[r²SCAN+rVV10] amorphous SiO2 with 4.1 OH per nm², reaction [C5H13O2Si]* + Ru(chd)(CO)3 → [C5H13O2Si]Ru(chd)(CO)2* + CO (Ru(chd)(CO)3 = tricarbonyl(1,3-cyclohexadiene)ruthenium) at a full inhibitor layer of trimethoxy(propyl)silane (bound by Si(nPr)(OMe)3 + H* → SiC5H13O2* + CH4O; 2.8 per nm²), 1.45 nm² cell (remark: not checked against measurements; an unconfirmed saddle; one patch of a glass that a learned potential made; the slab has a lower form): apparent barrier (transition state vs. separated reactants) = 1.41 eV, energy barrier with respect to the adsorbed state = 2.02 eV
[r²SCAN+rVV10] bare Ru(0001) surface, reaction HfCp(NMe2)3 → Hf(C5H5)(NMe2)2* + NMe2* (HfCp(NMe2)3 = (cyclopentadienyl)tris(dimethylamido)hafnium) at a full inhibitor layer of butanoic acid (bound by nPrCOOH → C4H7O2* + ½ H2; 6.3 per nm²), less one molecule per cell,, lateral cell area: 1.57 nm² (remark: not checked against measurements; from a constrained structure, not a true saddle): apparent barrier (transition state vs. separated reactants) = 5.21 eV, energy barrier with respect to the adsorbed state = 5.87 eV, ΔE_TS = E_TS(with inhibitor) − E_TS(without inhibitor), best site on each surface = 7.69 eV